AuAg14Bi (Amm2), neutral Ag vacancy (site 5 of 7), 32-atom cell / r²SCAN+SOC / density of states within about 0.4 eV of the Fermi level: 0.291 states/eV per atom